First-principles data

compound & space group & case & theory & result \\
\hline
SbI3Br2Cl6 & P-1 & at 4.5 GPa & HSE06+D3(BJ) & frequency of the lowest Γ-point optical mode (negative values denote imaginary frequencies) 61.42 cm-1 \\
RbLiBr2 & Immm & - & r²SCAN & frequency of the lowest Γ-point optical mode (negative values denote imaginary frequencies) 26.72 cm-1; ⟨ε$_{∞}$⟩ 2.603; static refractive index n(0) averaged over directions 1.613 \\
Ti$_{2}$HfGa$_{5}$ & I4mm & - & GGA-PBEsol & frequency of the lowest Γ-point optical mode (negative values denote imaginary frequencies) 50.90 cm-1 \\
HfTi$_{3}$Zn$_{4}$ & I4/mmm & - & r²SCAN & frequency of the lowest Γ-point optical mode (negative values denote imaginary frequencies) 46.20 cm-1 \\